HSE06 gives potassium nickel oxide (K₃NiO₂) (No. 92) a calculated widest gap near the Fermi level of 2.630 eV, a calculated gap between filled and empty levels of 2.630 eV and a largest spin moment on one atom of 0.942 μB.

rVV10 predicts that ordered W₀.₂₅Mo₀.₇₅Se₁.₂₅Te₀.₇₅ (No. 6) has a calculated widest gap near the Fermi level of 0.698 eV and a calculated gap between filled and empty levels of 0.698 eV.

r2SCAN+SOC predicts that Nb₅AsTe₂ (No. 8) (close pair) has a density of states within about 0.4 eV of the Fermi level of 0.688 states/eV per atom.

PBEsol predicts that a neutral Si vacancy (V(Si)) (site 3 of 3) in ordered Sn₀.₅Ge₀.₂₅Si₀.₂₅ (No. 8) (24-atom cell, from the pure elements) has a formation energy of 1.4 eV.

HSE06 predicts that YCuP (I41md) has a calculated band gap of 0.0 eV.

PBEsol gives a neutral V-on-Zr antisite (site 1 of 2) in Zr2Ti2VN5 (I4mm) (50-atom cell) a density of states within about 0.4 eV of the Fermi level of 0.511 states/eV per atom, a net spin moment of the cell of 0.086 μB and a largest spin moment on one atom of 0.910 μB.

sX-LDA gives the (100) surface of Sr2InSn (P21/m) (18.7 Å film) a calculated band gap of 0.0 eV.

HSE06 gives neutral H in an interstitial position (Hᵢ) in AgTl₂AsSe₄ (No. 1) (32-atom cell, from the pure elements) (remark: doubtful: it includes the strain energy of another functional's geometry) a formation energy of 1.4 eV.